Calculations on the band of the rock of NH2 bonded to Hf and Si (2 modes per cell) at the reacting site after the step N-H* + Hf(NEtMe)4 → N-Hf(NEtMe)3* + HNEtMe on low-cristobalite SiO2(101) (NH2 coverage: 4.9 nm⁻²) (1.6 nm² surface cell) with r2SCAN+rVV10 (remark: one of several forms of this termination; the product may have lower forms; less sure, as it couples to atoms that were held) yield a weight of the assigned motion in the band of 34 %.